Simulation summary

Co substituting for Si at the coincidence interface of B20 CoSi(001) with two sheets of graphene, one antisite atom per 0.77 nm², matched at 4:15 surface cells, rotated by 15°, graphene strained by 0.8% and -3%
functional: r²SCAN+rVV10
remark: not checked against measurements; an idealized interface, with no sites tried inside the graphene; the host has moments that may be an artifact; the interface was relaxed in a higher electronic state
free-surface segregation energy of an antisite atom from a substitutional site in bulk CoSi to the CoSi fracture surface (negative if bound): -0.40 eV

pair of neutral Zr and Sn atoms in vacuum, lowest electronic state found, relative to the separate atoms
functional: scalar-relativistic ωB97M-V
remark: not checked against measurements
potential energy of interaction with the atoms 1.3 Å apart: 71.07 eV
potential energy of interaction with the atoms 1.4 Å apart: 48.13 eV
potential energy of interaction with the atoms 1.5 Å apart: 32.48 eV
potential energy of interaction with the atoms 1.6 Å apart: 21.56 eV
potential energy of interaction with the atoms 1.8 Å apart: 9.073 eV
potential energy of interaction with the atoms 2 Å apart: 2.803 eV

gaseous Hf(OEt)4
functional: PBE0-D3(BJ)
dipole moment: 0.65 D
E<sub>HOMO</sub>: -7.37 eV
calculated HOMO–LUMO gap: 7.11 eV
vibrational zero-point energy: 733.5 kJ/mol
standard molar entropy at 298 K: 653 J/(mol K)
harmonic IR peak position of the most intense band: 1215 cm⁻¹

otherwise H-covered 4H-SiC(0001) with bilayer steps, reaction SiCl2(g) → SiCl2* (addition to dangling bonds; one Si atom bonds to the bare site) at a bare C atom at a step's edge, a neighbouring C bears H, 2.62 nm² cell
functional: r²SCAN+rVV10
remark: not checked against measurements
ΔE<sub>ads</sub> before reaction (negative if bound): -0.36 eV
energy of the product relative to the separated reactants: -1.79 eV

reaction 1/2 AlH3(N(CH3)3)(g) + 1/2 [IrCl3]2(g) → Ir(s) + 1/2 AlCl3(g) + 1/2 N(CH3)3(g) + 3/2 HCl(g)
functional: ωB97M(2) with measured sublimation enthalpies
remark: the same calculation in ωB97M-V missed its lab check
reaction enthalpy at 298 K: -3.40 eV

wurtzite GaN (P63mc), Mn on Ga's site, net spin 3 μB at charge +1 and 4 μB at charge 0
functional: r²SCAN + one-dimensional multiphonon theory with HSE06 coupling
remark: from an extrapolated curve; such values missed their lab check badly, and real capture can be far faster
direct nonradiative multiphonon hole capture cross section at T = 300 K, initial charge state 0: 1.4e-14 cm²

InGaZnO<sub>4</sub> (indium gallium zinc oxide) (No. 10), nearest-neighbor Al<sub>Ga</sub>–N<sub>O</sub> pair, Ga and Zn ordered in rows, charge +2, spin 1/2, on the O site with 2 Ga and 2 Zn at a mean 1.99 Å, about Cs symmetry, nucleus: In with 6 O at 2.13 to 2.23 Å, 3.02 Å from the atom with the most spin
functional: r²SCAN on HSE06 geometries
NQCC of ¹¹⁵In: 145 MHz
atomic spin population (Voronoi partitioning): -0.001 electrons

B2 PdCu (Pm-3m)
functional: r2SCAN
remark: not checked against measurements
S<sub>F</sub>, summed over both spins: 31.2 Å⁻²
average Fermi velocity: 7.25 ×10⁵ m/s
DOS at E<sub>F</sub>: 0.616 states/(eV atom)

O vacancy in a stack of amorphous Ta<sub>2</sub>O<sub>5</sub> sandwiched between TiN(001) electrodes, 3.9 Å from the electrode's outer plane at interface 1, in the amorphous Ta2O5, at a site bonded to 2 Ta, 8.6×10¹³ per cm²
functional: r2SCAN
remark: one site in one model
Bader electron transfer from the defect to the electrode: 0.02
d<sub>min</sub>(Ta–Ta) across the vacancy: 3.09 angstrom

GeH<sub>2</sub> + CF<sub>3</sub> dissociation channel of the isolated GeH<sub>2</sub>(CF<sub>3</sub>) molecule
functional: r²SCAN-D4//ωB97X-D3(BJ)
remark: not checked against measurements
BDE(0 K): 2.13 eV

amorphous SiO<sub>2</sub> surface with an OH density of 4.1 nm⁻², tris(acetylacetonato)ruthenium adsorbed on a full inhibitor layer of acetic acid (bound by AcOH + OH* → C2H3O2* + H2O; 3.4 per nm²), 1.45 nm² cell, gas at 10 Pa
functional: transition-state theory on optB88-vdW//r²SCAN+rVV10
remark: not checked against measurements; crowded by its periodic images; one patch of a glass that a learned potential made; the slab has a lower form; with estimated vibrations
log10 θ<sub>mol</sub>,eq (fractional, non-reactive) at 250 °C: -0.2

Si(100)-(2×1), with one H on each dimer atom, reaction Si-H* + SiHCl3 → Si-SiHCl2* + HCl (ligand exchange on a hydrogen-ended surface), 1.18 nm² cell
functional: r²SCAN+rVV10
remark: not checked against measurements
ΔE<sub>ads</sub> before reaction (negative if bound): -0.28 eV
reaction energy ΔE, separated reactants → separated products: 0.60 eV
energy change from separated reactants to products still adsorbed on the surface: 0.45 eV
desorption energy E<sub>des</sub> (gaseous product): 0.15 eV

isolated Mn atom on a single WSe<sub>2</sub> layer
functional: transition-state theory on PBEsol with r²SCAN+rVV10's prefactor
remark: the same calculation in r2SCAN+rVV10 missed its lab check on barriers
k<sub>hop</sub> per path along the easiest direction (T = 25 °C): 1.3e+08 s⁻¹
k<sub>hop</sub> per path along the easiest direction (T = 100 °C): 1e+09 s⁻¹
k<sub>hop</sub> per path along the easiest direction (T = 250 °C): 1.1e+10 s⁻¹
k<sub>hop</sub> per path along the easiest direction (T = 400 °C): 3.9e+10 s⁻¹

single Hf dopant replacing a host atom 2.3 Å under the Pt(111) surface
functional: rev-vdW-DF2
remark: this method missed its lab check on pure metals
substitutional formation energy E<sub>form</sub> (Hf supplied by solid hafnium, Pt removed to solid platinum): -5.04 eV
solute segregation energy (zero at the corresponding site 4.6 Å deep, negative where this site is more stable): -0.43 eV

a-In–Ga–Zn–O with cation ratio In:Ga:Zn = 4:1:1, O atom (bonded to 4 In at 2.15 to 2.18 Å), defect-free, quenched sample 4
functional: HSE06 on r²SCAN geometries
remark: such values missed their lab check; a learned potential made the glass
¹⁷O quadrupolar coupling constant C_Q: 2.63 MHz

gaseous SiBr2⁺, doublet, cation of: dibromosilylene
functional: ωB97X-D3(BJ)
charge on the Si atom from Hirshfeld population analysis (HPA): 0.59 e
Hirshfeld charge q(Br) per atom: 0.21 e
Hirshfeld spin population on the Si atom: 0.63
Hirshfeld spin population per Br atom: 0.19